{"formula": "orthorhombic Pt5ZnAl2", "sg": "No. 65", "case": "neutral Al-on-Zn antisite (Al_Zn), 32-atom simulation cell", "xc": "r²SCAN", "density of states within about 0.4 eV of the Fermi level [states/eV per atom]": 0.187}